DFT results

- trinickel silicide [Pm-3m], atomic site-swapping disorder, LRO parameter S = 0.74 (S = 1 ordered, S = 0 random), ferromagnetic starting moments, static lattice, direction-averaged, two-current model with spin channels in parallel: LDA + Kubo-Greenwood on PBEsol geometries (remark: not checked against measurements; spin mixing could raise it; unreliable and perhaps mostly an artifact, as the method gives even the perfect crystal a sizable resistivity; the host has few or slow carriers, so it may be off severalfold) electrical resistivity in the T → 0 limit 125 μΩ·cm
- amorphous In-Ga-Zn oxide (In:Ga:Zn = 5:1:3), Zn atom (bonded to 4 O; 3.48 Å from the defect) at an O vacancy holding one H (charge -1; as H on metal; the missing O was bonded to 4 In; nearest metals In at 1.8 Å, In at 1.9 Å, In at 2.1 Å, In at 2.8 Å and Ga at 3.7 Å): DFT-r2SCAN (remark: not checked against measurements; a learned potential made the glass; it may ionize in a larger cell; metals trap two of the electrons, and in HSE06 such forms are almost never as stable as charge +1; without the cell's charged background, about 0.2 eV higher per unit of positive charge; with the core hole its sign may differ) initial-state contribution to the Zn 1s binding energy shift from the average over Zn atoms in the defect-free film 0.49 eV, Zn 1s binding energy shift in the initial-state approximation, relative to the same atom without the defect 0.11 eV
- reaction Pt(CH3)(cod)* → Pt(cod)* + CH3* on Pt(111), cod: 1,5-cyclooctadiene: rev-vdW-DF2 (remark: this method missed its lab check) reaction barrier measured from the adsorbed reactant 0.45 eV
- clean m-HfO2(-111), Si atom (in C4H13N2Si; bonded to H and 2 N, and to O of the surface) of the adsorbed product of the step SiH(NMe2)3 → SiH(NMe2)2* + NMe2*, areal coverage of 0.76 per square nanometer: r2SCAN+rVV10 (remark: the product may have lower forms) Si–H bond length 1.49 Å, shortest Si-N bond distance 1.79 Å, maximum Si–N bond length 1.80 Å, r(Si_ads–O_surf) 1.61 Å, height above the topmost non-hydrogen atom of the adsorbate-free surface 1.4 Å
- bare Si(100), with buckled dimers (p(2×2)), one impact of a neutral 50 eV Ar atom, incident at 55° from the normal, on a line that passes 1.52 Å from Si 0.7 Å below the top and 1.34 Å from Si 1.4 Å below the top, slab at 0 K, at the moment of the greatest force on the projectile: RPBE on r2SCAN geometries (remark: not checked against measurements; one trajectory, not a mean) E_pot − E_pot(slab at rest, projectile at ∞) 22.69 eV
- aluminum arsenide, V_{As}-H_{i} pair, charge -2, atom: Al with 3 As at 2.49 to 2.61 Å and 1 Al at 2.67 Å, bonded to the defect's own Al: PBEsol ΔSCF on r2SCAN geometries (remark: such values missed their lab check, which had only other elements; one k-point can split like atoms by about 0.3 eV) Al 2p binding energy shift with respect to the pristine bulk -1.19 eV
- MgF2(110), ligand transfer F* + SiCl3(CH3) → Cl* + SiFCl2(CH3), which hands Cl to a top Mg atom (originally bonded to 5 F), 1.58 nm² cell: rev-vdW-DF2//r2SCAN+rVV10 (remark: not checked against measurements; the ligand ends on another atom) energy change from the most tightly bound state found to the separated products 0.97 eV
- amorphous InGaZnO4 with 6.9 OH per nm², band of the scissor of SiH2 bonded to N and O (mixed with the C-C stretch of CH3 bonded to C; one mode per cell) at the reacting site before the step O-H* + O-SiH2(NEt2)* → (O)2SiH2* + HNEt2 (earlier: SiH2(NEt2)2 binds at O-H and loses NEt2 as HNEt2), 1.2 nm² cell: r2SCAN+rVV10 (remark: one small patch, and a learned potential made the glass) contribution of the assigned motion to the band 17 %
- hydroxylated α-cristobalite SiO2(101) (single silanols, 4.9 OH/nm²), gain peak (mostly the O-H stretch of weakly hydrogen-bonded OH bonded to Si; the lower in wavenumber of 2 such) in the infrared difference spectrum (after less before, reacting groups only, field normal to the surface, 20 cm-1 line width) of the step Ta-O-H* + HfCl4 → Ta-O-HfCl3* + HCl (earlier: TaCl5 binds at O-H and loses Cl as HCl, then H2O replaces the grafted group's Cl with OH, releasing HCl (four times)), cell area 1.6 nm²: r2SCAN+rVV10 (remark: not checked against measurements; the product may have lower forms) ΔI_IR gained per cell (equal-height single line) 14 km/mol
- bare (001) surface of C54-TiSi2, surface Si atom (bonded to Si and 4 Ti, and to C of the adsorbate; 0.1 Å above the adsorbate-free surface's top heavy atom) beside intact adsorbed RuCp2, areal coverage of 0.64 per square nanometer: r2SCAN ΔSCF on r2SCAN+rVV10 geometries (remark: its lab check passed, but had no case like this; the thin slab distorts; the surface is metastable, as it has a lower form; partly dissociated, with a bond stretched by over 18%; a bond of the surface opens) E_B(Si 2p3/2) (E_F = 0, calibrated to one experimental line) 99.26 eV, binding energy offset of the silicon 2p3/2 photoemission peak from the substrate's own peak 0.29 eV, Si 2p3/2 XPS shift due to initial-state effects, measured from the substrate's own peak 0.28 eV, ΔBE_final(Si 2p3/2) vs. substrate peak 0.01 eV
- one H sitting in an O vacancy of amorphous In-Al oxide having In:Al = 2:1, averaged across sites, E_F at the CBM, relative to half the O2 and half the H2 energies: DFT-HSE06 (remark: a learned potential made the glass; not checked against measurements; some of its traps are shallow in r2SCAN, and may ionise in a larger cell; at some sites another trap is over 1 eV lower) ΔE_f (charge -1) 4.51 eV
- non-crystalline In–Ga–Zn oxide with [In]:[Ga]:[Zn] = 5:1:6, O atom (bonded to 4 Zn; 2.79 Å from the defect) at an O vacancy holding one H (charge +1; as H on metal; the missing O was bonded to 2 In and 2 Zn; nearest metals In at 1.8 Å, In at 2.1 Å, Zn at 2.4 Å, Zn at 2.7 Å and Zn at 2.9 Å): DFT-r2SCAN (remark: not checked against measurements; a learned potential made the glass; includes a lasting rearrangement of the glass; without the cell's charged background, about 0.2 eV higher per unit of positive charge; with the core hole its sign may differ) initial-state contribution to the O 1s binding energy shift from the average over O atoms in the defect-free film -0.27 eV, O 1s binding energy shift in the initial-state approximation, relative to the same atom without the defect 0.11 eV
- amorphous In-Zn oxide (In:Zn = 1:1), O atom (bonded to 3 In and 1 Zn; 3.23 Å from the defect) at an O vacancy with one H 4.2 Å away (charge +1; as H on metal; the missing O was bonded to 3 In and 1 Zn; the metals nearest to the vacant site are In at 2.0 Å, In at 2.3 Å, In at 2.5 Å, Zn at 2.6 Å and Zn at 2.6 Å): LAK on r2SCAN geometries (remark: such values missed their lab check; a learned potential made the glass) ¹⁷O quadrupole coupling C_Q (eQV_zz/h) 2.15 MHz
- β-Ga2O3 [C2/m], Cl on O's site next to Zn on Ga's site, in its lowest form at each charge: DFT-HSE06 (remark: the supercell may bias an open shell's anisotropy; not checked against measurements) formation energy shift per percent of tensile biaxial (001) strain, q = +1, at E_F = E_V -233 meV/%, slope of defect formation energy vs. tensile strain, uniaxial stress along [100], charge +1, Fermi level at the valence band edge -64 meV/%
- (001)-oriented tetragonal P4mm BaTiO3 sandwiched between a SrO-terminated SrRuO3(001) bottom electrode and a SrO-terminated SrVO3(001) top electrode, electrodes shorted, 17 cation planes thick, ending in TiO2, cubic perovskite SrRuO3 and cubic perovskite SrVO3 strained to fit the film, abrupt single-domain model, polarized away from the top interface, planes counted from the interface that the polarization points away from: r2SCAN+rVV10 (remark: not checked against measurements) out-of-plane polar offset Δz(cation–anion) at cation plane 1 0.14 Å, out-of-plane polar offset Δz(cation–anion) at cation plane 2 0.11 Å, out-of-plane polar offset Δz(cation–anion) at cation plane 3 0.12 Å, out-of-plane polar offset Δz(cation–anion) at cation plane 4 0.11 Å, out-of-plane polar offset Δz(cation–anion) at cation plane 5 0.12 Å, out-of-plane polar offset Δz(cation–anion) at cation plane 6 0.10 Å
- an extra Ni atom in borosilicate glass with four B to 15 Si, Fermi level at mid-gap: PBEsol on r2SCAN geometries (remark: not checked against measurements; the glass is a bond-switching model) most stable charge state 1 e
- wurtzite Al0.67Sc0.33N(0001) capacitor with short-circuited Mo(110) electrodes, 8 cation planes thick, ordered alloy with zigzag chains of the rarer cation, bcc Mo strained to fit the film, single domain, with Ti in place of the metal of the electrode's first plane at its top interface, at the bottom electrode: TASK on r2SCAN+rVV10 geometries (remark: the same calculation in r2SCAN+rVV10 missed its lab check; an interface reacted; includes any change in the interface's bonding) electron barrier change ΔΦ_n upon polarization switching (away from the electrode minus toward it) -0.44 eV
- *WO2Cl2 + *H → *WO2Cl + *HCl on tetragonal WSi2(112), Si-terminated, with 7.2 H/nm² preadsorbed, surface cell area 1.24 nm²: harmonic transition-state theory on rev-vdW-DF2 (remark: this method missed its lab check on clean surfaces' barriers; the layer rearranges into a higher form than its reference, and a lower one may exist; may be too fast, as any rise to the separated fragments isn't counted) common logarithm of the rate constant of the forward reaction in s⁻¹ per site, at 200 °C and unit coverages -3.7, common logarithm of the rate constant of the forward reaction in s⁻¹ per site, at 300 °C and unit coverages -0.7, common logarithm of the rate constant of the forward reaction in s⁻¹ per site, at 400 °C and unit coverages 1.5
- OH/H2O-terminated GaN(0001) in a 3:1 ratio over all outermost Ga atoms, reaction O-H* + TiCl4 → O-TiCl3* + HCl (first ligand exchange), 1.05 nm² surface cell: r2SCAN+rVV10 (remark: not checked against measurements; the polar slab has an unscreened field) energy change from the separated reactants to the separated products, at the energetically preferred site found -1.21 eV
- theta-alumina, point defect V_{O}, on O bonded to 3 Al at 1.79 Å on average, magnetization 0 μB per cell at charge 0 and 1 μB per cell at charge -1: HISS (remark: such values missed their lab check) emission bandwidth at 0 K for hole capture by a center of charge -1 0.73 eV
- HfO2 on (0001) GaN, N atom (bonded to 3 Ga at 1.90 to 1.92 Å and 1 Hf at 2.61 Å; 0.0 Å from the defect's centre; 0.9 Å into the GaN from the interface at the N face (000-1) of GaN) at an N dangling bond (backed by three Ga) (charge -1; 0.9 Å into the GaN from the interface at the N face (000-1) of GaN) in a stack: HSE06 ΔSCF (remark: atoms' shifts narrowly missed their lab check; one small model of the interface) N 1s binding energy shift referenced to the average in the interior of defect-free GaN -1.09 eV
- polar Pca2_1 ZrO2(111) slab between the (0001) faces of two ruthenium electrodes shorted together, 6 cation planes thick, hcp Ru strained to fit the film, abrupt single-domain model, polarization counted from cubic fluorite, with 1/2 O removed for each outermost cation at its top interface: LDA on r2SCAN+rVV10 geometries (remark: not checked against measurements) change in mean electron barrier of both interfaces on polarization reversal (P_up − P_down) -0.12 eV, energy per unit area for upward polarization relative to downward -0.10 J m⁻²
- SiF2(NH2)2 + NH3 → SiF(NH2)3 + HF (gas-phase protonolysis): PW6B95-D3(BJ)//ωB97X-D3(BJ) (remark: the same calculation in ωB97M-V missed its lab check on activation energies; the saddle lies below the separated products) H(TS) − H(separated reactants) at 298 K on the singlet (S = 0) surface 79.4 kJ mol⁻¹
- monoclinic HfO2(001) on amorphous SiO2, O atom (bonded to 4 Hf at 2.06 to 2.26 Å; 2.6 Å from the defect's centre; 2.4 Å into the monoclinic HfO2 from the interface) at an O vacancy (charge -2; 3.5 Å into the monoclinic HfO2 from the interface) in a stack: PBEsol ΔSCF on HSE06 geometries (remark: atoms' shifts narrowly missed their lab check; one small model of the interface) O 1s chemical shift relative to the same atom in the absence of the defect -0.25 eV, O 1s chemical shift due to initial-state effects, relative to the same atom in the defect-free system -0.14 eV, final-state contribution to the O 1s core-level shift relative to the same atom without the defect -0.11 eV